Crystal & Case & Method & Remark & Segregation energy from the film's middle (negative if favorable) [eV per La] \\
\hline
a free-standing (-111) film of 6 cation layers cut from monoclinic (P21/c) HfO2 & bare, doped with 1 La for Hf and 1 interstitial H per 44 Å² cell, dopants in the outermost cation layer & r2SCAN+rVV10 & this method missed its lab check & -2.943 \\
a free-standing (100) film of 6 cation layers cut from polar orthorhombic (Pca21) Hf0.5Zr0.5O2 & polar axis c, Hf and Zr in alternate planes, 1×2 cell, bare, doped with 1 La for Hf and 1 interstitial H per 51 Å² cell, dopants in the outermost cation layer at the face with the lower vacuum level before doping & LDA on r2SCAN+rVV10 geometries & the same calculation in r2SCAN+rVV10 missed its lab check; the doped film is only metastable & -2.455 \\